{"compound": "H-terminated Si0.75Ge0.25(001)-(2×1), pseudomorphically strained to Si (−1.0%)", "system": "reaction SiH4(g) + H* → SiH3* + H2(g) (exchange with a surface group; the molecule's Si atom gives one of its own H atoms to the leaving group, and takes the surface's) at a surface Si atom, 2.36 nm² slab cell", "method": "r2SCAN+rVV10", "remark": "not checked against measurements; one random arrangement of the alloy", "binding energy before reaction (negative if bound) [eV]": -0.19, "energy of the separated products relative to the separated reactants [eV]": -0.17, "energy change from separated reactants to products still adsorbed on the surface [eV]": -0.19, "energy needed to release the adsorbed product into the gas phase [eV]": 0.02}
{"compound": "gaseous V(NMe2)", "system": "name: (dimethylamido)vanadium", "method": "B2GP-PLYP-D3(BJ)//ωB97X-D3(BJ)", "remark": "the triplet is spin-contaminated, so the true gap may differ much", "triplet energy relative to the quintet (without ZPE) [eV]": 0.48}
{"compound": "an adlayer of OH on Si-terminated ZrSi2(021) (axes c < a < b)", "system": "0.92 nm² cell", "method": "rev-vdW-DF2", "remark": "the surface itself rearranges; at best metastable in rev-vdW-DF2", "surface work function at 13.1 adsorbates/nm² [eV]": 3.56, "mean net charge per adsorbate from Bader analysis, coverage 13.1 per nm² [e]": -0.80}
{"compound": "decomposition of adsorbed Sc(CH3CH(CH2)CH3)I2 to adsorbed ScI2 and CH3CH(CH2)CH3 species on the Al/Sc-terminated (111) surface of Al3Sc", "method": "r2SCAN+rVV10//rev-vdW-DF2", "remark": "the same calculation in rev-vdW-DF2 missed its lab check; the saddle is mainly another motion than the bond's breaking", "intrinsic activation energy of the surface step, from the adsorbed reactant [eV]": 0.72}
{"compound": "cubic Cu2O", "space_group": "Pn-3m, #224", "system": "Li_{Cu} defect", "method": "DD-RSH-CAM", "shortest Li–O separation, defect charge 0 [angstrom]": 1.77, "Li off-site displacement, q = 0 [angstrom]": 0.01}
{"compound": "amorphous In-Ga-Zn oxide (In:Ga:Zn = 1:2:1)", "system": "O atom (neighbours Ga at 1.82 Å (which has 4 O), Zn at 1.92 Å (4 O), Zn at 1.93 Å (4 O)), defect-free, quenched sample 2, rearranged to a lower form, 1 eV broadening, energy scale calibrated to ZnO's measured peak", "method": "r2SCAN with a full core hole", "remark": "not checked against measurements; a learned potential made the glass", "O K-edge XANES peak height (absolute cross section, peak 1 of 3) [Mb]": 1.12, "cross section at the 2nd of 3 maxima in the O K-edge NEXAFS [Mb]": 0.84, "O K-edge NEXAFS cross section at the 3rd of 3 maxima [Mb]": 0.50}
{"compound": "tetragonal Lu2Cu2In", "space_group": "P4/mbm, #127", "system": "relaxed using the r2SCAN functional", "method": "DFT-HSE06", "ρλ along the a axis at constant λ [×10⁻¹⁶ Ω m²]": 17.5, "(ρ₀λ)_c, constant mean free path [×10⁻¹⁶ Ω m²]": 7.83, "resistivity × mean free path (constant MFP, based on direction-averaged conductivity) [×10⁻¹⁶ Ω m²]": 12.4}
{"compound": "a-InGaZnO (In:Ga:Zn = 1:3:6)", "system": "O atom (bonded to 1 Ga and 2 Zn; 3.10 Å from the defect) at interstitial H (charge -1; as a hydroxyl; nearest metals Ga at 2.4 Å, Zn at 2.5 Å, Zn at 2.6 Å, Zn at 2.7 Å and Ga at 2.9 Å)", "method": "DFT-r2SCAN", "remark": "not checked against measurements; a learned potential made the glass; metals trap two of the electrons, and in HSE06 such forms are almost never as stable as charge +1; includes a lasting rearrangement of the glass; without the cell's charged background, about 0.2 eV higher per unit of positive charge; with the core hole its sign may differ", "ΔE_B(O 1s, initial state) with respect to the pristine-film O average [eV]": -0.42, "O 1s binding energy shift in the initial-state approximation, relative to the same atom without the defect [eV]": -0.15}